Simulation summary

compound, space group, system, observed, method, theoretical smallest valence-to-conduction band gap at the same k-point [eV]
SiSn3O8, C2/m, -, -, HSE06, 3.198
rutile SnO2, P42/mnm, "+1.5% (100) biaxial strain, out-of-plane dimension fixed", "unstrained SnO2 (rutile, P42/mnm): band gap = 3.7 eV (0 K)", GW (G₀W₀@PBEsol), 2.057
Ba2SnTe3, P-3m1, -, -, HSE06, 1.954
Mg3ZnO4, P3m1, +1% uniaxial deformation along [0001], -, HSE06, 3.701